Calculated properties

Ag₂MoI₄O₁₄ (space group C2/c, monoclinic) by RPBE (remark: it relaxed far from the starting structure) -> length of lattice vector a 13.881 Å, cell length b 7.023 Å, cell length c 18.435 Å, unit cell parameter beta 95.46 degrees